With r²SCAN, we obtain for HfPd [P4/nmm] a bulk modulus of 144 GPa.
Calculations on PrSCl [P4/nmm, No. 129] with r²SCAN yield a computed bandgap of 0.63 eV.